Calculated properties

crystal  space group  method  result
orthorhombic potassium niobium oxide  -  HSE06 hybrid DFT  calculated widest gap near the Fermi level 3.409 eV; calculated gap between filled and empty levels 3.409 eV
trigonal SbTe  P-3m1, No. 164  r2SCAN+D4  calculated gap between filled and empty levels 0.000 eV